We ran BEEF-vdW on ordered Zr₀.₈Ti₀.₂In (110) (#123) (6.5 Å thick) (remark: doubtful: it includes the strain energy of another functional's geometry) and found that its surface energy γ is 1.26 J/m^2.